Calculated properties

PuGa2 (P6/mmm) by r²SCAN -> N(E_F) 0.74 per eV per atom
Sr2Pd4GaAs3 (P-4m2) by r²SCAN -> N(E_F) 0.56 per eV per atom
Mg3ZrPt4 (P4/mmm) by r²SCAN -> N(E_F) 0.33 per eV per atom
Zr3Rh2In3 (P-62m) by r²SCAN -> N(E_F) 0.37 per eV per atom
Pt12In3Sb (P4/mmm) by r²SCAN -> N(E_F) 0.55 per eV per atom
PdCuGa2 (P4/mmm) by r²SCAN -> N(E_F) 0.27 per eV per atom
Ca3Ga2Al9 (Immm) by r²SCAN -> N(E_F) 0.32 per eV per atom
Ti5VPt2 (P-4m2) by r²SCAN -> N(E_F) 0.79 per eV per atom